We ran r2SCAN, at 300 K with vibrations on La$_{2}$O$_{12}$W$_{3}$ (C2/c) and found that its V(300 K) from r2SCAN with phonon contributions is 15.34 Å3/atom.

We ran r2SCAN on Ga$_{2}$HgSe$_{3}$ (Pmma) and found that its bulk modulus is 46 GPa.

When NZr$_{6}$ (P$\bar{3}$1m) is calculated with r2SCAN, the r2SCAN square-wire resistivity ρ (w = 8 nm, T = 300 K, any SOC correction included) is 100.5 micro-ohm cm, the Drude momentum relaxation time of electrons at 300 K in r2SCAN, with any spin-orbit coupling correction included is 8.9 fs, the phonon-limited resistivity at 77 K from the Ziman formula (r2SCAN, including any spin-orbit correction) is 13.97 micro-ohm cm, the unscreened plasma frequency (r2SCAN, spin-orbit corrected where applicable) is 2.47 eV, the relative increase in electron-phonon resistivity with temperature at 300 K in r²SCAN (spin-orbit correction included, if any) is 0.364 % per K and the r2SCAN electrical resistivity anisotropy ratio (max/min, including any SOC correction) is 1.24.

When CuBeGaSe3 (Cm) is calculated with Boltzmann equation in the hybrid HSE06, the fractional contribution of the wave-like channel to κ$_{ph}$ at T = 300 K (BTE, HSE06 force constants) is 0.73 %, the ratio of κ$_{L}$ along the most conductive direction to that along the least conductive at 300 K (Boltzmann transport, HSE06) is 1.28, the lowest directional lattice thermal conductivity at 300 K from the Boltzmann transport equation with HSE06 is 8.58 W/m-K, the HSE06 mean relative line width of the phonon modes at 300 K from the Peierls-Boltzmann equation is 1.38 % and the average lattice thermal conductivity at 300 K (HSE06) is 9.7 W/m-K.

We ran r2SCAN on Ti3Mn2Hg (P4/mmm) and found that its formation enthalpy is -0.13 eV/atom.

When beta-NaFeO2-type MgN$_{2}$Si is calculated with r2SCAN+rVV10, the formation enthalpy is -1.42 eV/atom.

When Cu$_{3}$O$_{14}$V$_{4}$Zn (P1) (element: Cu) is calculated with PBEsol+U+V, the mean U_LR is 9.73 eV, the mean extended Hubbard parameter V for metal–ligand pairs (linear response) is 1.31 eV and the d character of the VBM (PBEsol+U+V) is 4 %.

We ran r2SCAN+rVV10 on AgCuSnTe$_{4}$Zn (I$\bar{4}$) and found that its E is 52 GPa.

We ran r2SCAN on AsGaSZn (R3m) (temperature: 300) and found that its highest principal lattice thermal conductivity (LTC) at 300 K from an r2SCAN phonon BTE calculation is 20.02 W/m-K, its mean κ$_{lat}$ at 300 K with no phonon–isotope scattering (r2SCAN phonon BTE) is 20.53 W/m-K, its Γ$_{4ph}$/Γ$_{total}$ of heat-carrying phonons at 300 K (r2SCAN, BTE) is 9.9 %, its phonon mean free path at 50% cumulative lattice thermal conductivity at 300 K (BTE, r2SCAN) is 197.1 nm, its r2SCAN-BTE κ$_{l}$ ∥ a at 300 K is 20.02 W/m-K and its b-axis κ$_{l}$ at T = 300 K obtained by solving the BTE with the r²SCAN functional is 20.02 W/m-K.

We ran r2SCAN on Zr3NbC4 (R-3m) and found that its r2SCAN square-wire resistivity ρ (w = 8 nm, T = 300 K, any SOC correction included) is 59.2 micro-ohm cm, its Drude momentum relaxation time of electrons at 300 K in r2SCAN, with any spin-orbit coupling correction included is 7.4 fs, its phonon-limited resistivity at 77 K from the Ziman formula (r2SCAN, including any spin-orbit correction) is 3.65 micro-ohm cm, its unscreened plasma frequency (r2SCAN, spin-orbit corrected where applicable) is 4.24 eV, its phonon-limited (1/ρ)(dρ/dT) at T = 300 K is 0.447 % per K and its r2SCAN electrical resistivity anisotropy ratio (max/min, including any SOC correction) is 1.03.

When CaIn2F8 (P21/c) is calculated with optB86b-vdW, the mass density is 4.27 g/cm^3 and the E$_{compound}$ − E$_{competing}$ phases is 57 meV per atom.

When KMn$_{3}$O$_{6}$ (Cm) is calculated with r2SCAN+U, the calculated smallest direct gap is 1.38 eV.

When GaGeO$_{3}$ (P$\bar{3}$1m) is calculated with r2SCANh, the static k value is 8.3.

We ran r2SCAN+rVV10 on Cd$_{3}$HgTe$_{4}$ (P$\bar{4}$3m) and found that its mass density is 6.28 g/cm^3, its E$_{compound}$ − E$_{competing}$ phases is 4 meV per atom and its crystal binding energy relative to isolated atoms is 2.27 eV/atom.

When GaN$_{3}$Y$_{4}$ (P6$_{3}$/mmc) is calculated with r2SCAN, the shear modulus of elasticity is 84 GPa and the E is 205 GPa.

We ran r2SCAN on OSc$_{2}$Ti$_{6}$ (P$\bar{3}$m1) and found that its shear modulus of elasticity is 56 GPa and its E is 143 GPa.

When CuAu-type NiPt is calculated with OFR2, the mean atomic volume is 12.9 Å3/atom.

When Se$_{6}$Sn$_{5}$ (R$\bar{3}$m) is calculated with optB86b-vdW, the mass density is 6.02 g/cm^3, the E$_{compound}$ − E$_{competing}$ phases is 9 meV per atom and the electronic density of states at the Fermi level N(E$_{F}$) is 0.44 per eV per atom.

When Al$_{3}$GaSb$_{4}$ (P$\bar{4}$3m) is calculated with HSEsol, the static k value is 12.1.

When As$_{5}$Tb$_{6}$ (C2/m) is calculated with r2SCAN, the bulk modulus is 71 GPa.

When Bi$_{2}$Ga$_{4}$O$_{9}$ (P2$_{1}$2$_{1}$2) (temperature: 900, bands: hse06, carriers: electrons, doping: 19) is calculated with perturbation theory (r2SCAN), the electronic dielectric constant supplied to AMSET is 4.3.

When monoclinic InO$_{4}$V (C2/m) is calculated with r2SCAN, the mass density is 4.60 g/cm^3, the E$_{compound}$ − E$_{competing}$ phases is 24 meV per atom and the crystal binding energy relative to isolated atoms is 5.33 eV/atom. Experiment gives InO4V (phase not stated) a density of 4.61 g/cm³ (crystalline phase).

We ran r2SCAN, for the best-conducting or the mean polarisation on Mg$_{4}$PdSr (Pmma) and found that its lowest plasmon energy (best-conducting or mean polarization) is 9.49 eV.

When the (112) facet of AlMo$_{3}$Nb$_{3}$Sn (Pmm2) is calculated with r2SCAN+rVV10, the specific surface energy is 2.74 J m-2.